[r2SCAN with HSE06 band edges] interface between CaSi and Si(100), with Ga segregated at the interface (remark: this method failed its lab check): ΦBn = 0.58 eV, ΦBp = 0.54 eV
[r2SCAN] Co3Zr gate electrode on a-Al2O3 (remark: a learned potential made the glass; this method failed a lab check: effective work function on HfO₂): effective work function = 3.892 eV
[r2SCAN+rVV10 with HSE06 band edges] 2D heterostructure MoTeS/MoSSe: ΔEc (MoTeS relative to MoSSe) = -1.039 eV
[r2SCAN with HSE06 band edges] Y5Ge3 on AlN(0001) (remark: this method failed its lab check): ΦBn = 1.76 eV, ΦBp = 3.85 eV
[r2SCAN+rVV10] Mo2C(010)/NbGe2(10-10) junction: W_sep = 3.97 J/m2, shortest film–substrate distance = 2.02 Å, contact potential difference Φ(Mo2C) − Φ(NbGe2) = 0.65 eV
[r2SCAN+rVV10 with HSE06 band edges] Ir(111) on KCl(001) (rock salt structure): ΦBn = 3.69 eV
[r2SCAN with HSE06 band edges] interface between RuZn3 and β-Ga2O3(100) (remark: this method failed its lab check): ΦBn = 0.43 eV, ΦBp = 3.75 eV
[r2SCAN+rVV10] P4mm BaTiO3(100), distorted by relaxation, on P-6m2 WC(10-10) (remark: this method missed its lab check): film ε∞,zz (z along the surface normal) = 5.77
[r2SCAN+rVV10 with HSE06 band edges] P6/mmm AlB2(10-11) on Pca21 HfO2(110) (remark: this method failed a lab check: a barrier's change between two metals on one substrate): ΦBn = 1.54 eV, ΦBp = 4.50 eV
[r2SCAN+rVV10] Pd7Se4(100)/ZnGeP2(100) junction (remark: this method failed a lab check: work of separation): W_sep = 1.93 J/m2
[r2SCAN+rVV10] RbH(100)/CdZnTe2(001) [zincblende (100)] junction: W_sep = 0.56 J/m2, shortest film–substrate distance = 1.61 Å, interfacial dipole = -2.28 eV
[r2SCAN+rVV10] Im-3m Cr(100) on I4/mmm Hf3Te2(001): W_sep = 1.19 J/m2, shortest film–substrate distance = 2.68 Å, contact potential difference Φ(Cr) − Φ(Hf3Te2) = -0.25 eV
[r2SCAN] P in place of Si at the interface of C49-TiSi2(021) on Si(110), 1.19×10¹⁴ per cm² (remark: the contact is strongly strained; an idealized interface; this method failed its lab check): site energy w.r.t. the main interface site (substitutional, bulk-like Si) = 1.13 eV, substitutional impurity energy in the fifth atomic plane of silicon, referenced to the principal interfacial site = 0.99 eV, relative energy (Si site in the 3rd Si atomic layer vs. main interface site) = 0.74 eV, ΔE vs. main interface site (Si site, atomic layer 1 of Si) = 0.15 eV, substitutional site energy on the Si site in the fourth atomic layer of C49-TiSi2, relative to the main interface site = 0.00 eV, energy difference between X_Si in bulk C49-TiSi2 and the impurity at the main interface site (bulk minus interface) = 0.61 eV
[r2SCAN+rVV10] Ni(111) on In2O3(0001) (corundum structure): metal–substrate distance = 2.00 Å
[r2SCAN] TaSi2 on Si(001), with segregated La: γ_int = 1.29 J/m2
[r2SCAN] TiSi2 on BAs(110): γ_int = 1.04 J/m2
[r2SCAN with HSE06's opening] SiO2(amorphous)/HfO2(largely crystalline) with a layer of 75% Ho–25% Ge mixed oxide (remark: a learned potential made the glass; 4f levels left out): calculated band gap of the slab = 4.932 eV
[r2SCAN+rVV10] TiAl(101)/Pt(111) junction: W_sep = 5.90 J/m2, shortest film–substrate distance = 2.57 Å, contact potential difference Φ(TiAl) − Φ(Pt) = -1.43 eV
[r2SCAN+rVV10] MnSb(10-10)/LuMg(100) junction: W_sep = 2.37 J/m2, shortest film–substrate distance = 2.85 Å, contact potential difference Φ(MnSb) − Φ(LuMg) = 1.51 eV
[r2SCAN+rVV10 with HSE06 band edges] SrO2(001) on a hexagonal CdSe(10-10) substrate: ΔEv (SrO2 relative to CdSe) = -0.99 eV, ΔEc (SrO2 relative to CdSe) = 2.26 eV
[r2SCAN+rVV10] Rh(001) on ZrN(110) (rock salt structure): W_sep = 4.46 J/m2, work of adhesion Wad (at most 2γ_metal) = 4.46 J/m2, contact angle = 63 °, metal–substrate distance = 1.98 Å
[r2SCAN] Mo5Si3 on Si(111), with segregated Ir: γ_int = 0.86 J/m2
[r2SCAN with HSE06 band edges] Co3Ga gate electrode on a-HfSiO4 (remark: a learned potential made the glass; doubtful): ΦBp = 4.50 eV
[r2SCAN with HSE06 band edges] Ni3Sn4 on GaN(000-1) (remark: this method failed its lab check): ΦBn = 1.44 eV, ΦBp = 1.72 eV